titanium palladium telluride TiPdTe4 in P-3m1, #164, Ni substituting for Pd (NiPd), 1-in-4 replacement by r²SCAN+rVV10 => lattice parameter a 3.907 Å, c 11.89 Å, mean dopant–neighbour distance over the 6 closest atoms 2.564 Å, change in average atomic volume -1.206 %
W4AlSe8 in F-43m, Cl substituting for Se (4-fold site), 1 in 16 by r²SCAN => lattice parameter a 10.24 Å, mean dopant–neighbour distance over the 4 closest atoms 2.786 Å, change in average atomic volume 0.412 %
rubidium thallium cadmium selenide RbTlCdSe2 in C2/m, #12 by GGA-PBEsol => lattice parameter a 17.50 Å, unit-cell edge length b 4.400 Å, c 9.736 Å, D_calc 5.679 g/cm^3, average nearest-neighbor distance ⟨dNN⟩ 2.876 Å, β (conventional cell) 119.0 °
Ga4NAs2Sb in I-4, #82, O substituting for N (ON), 1-in-4 replacement by r²SCAN => lattice parameter a 5.555 Å, c 10.80 Å, mean dopant–neighbour distance over the 4 closest atoms 2.100 Å, change in average atomic volume 0.875 %
wurtzite GaAs in P63mc, Ta substituting for Ga, 1 in 24 by HSE => lattice parameter a 4.017 Å, c 6.614 Å, mean dopant–neighbour distance over the 4 closest atoms 2.533 Å, change in average atomic volume 0.787 %
full-Heusler SnNi2Hf in Fm-3m, #225 by r²SCAN => lattice parameter a 6.227 Å; vs measured: a = 6.237 Å (AlCu2Mn type, powder)
indium titanium oxide InTiO2 in C2/m, #12 by r²SCAN => lattice parameter a 5.731 Å, unit-cell edge length b 3.308 Å, c 6.332 Å, D_calc 5.648 g/cm^3, average nearest-neighbor distance ⟨dNN⟩ 2.013 Å, average distance between Ti and its 2 nearest neighbours 1.955 Å
Cu2ZnSnS4 in P-42c, Al substituting for Sn, 1 in 4 by r²SCAN => lattice parameter a 5.373 Å, c 10.79 Å, mean dopant–neighbour distance over the 4 closest atoms 2.277 Å, change in average atomic volume -1.811 %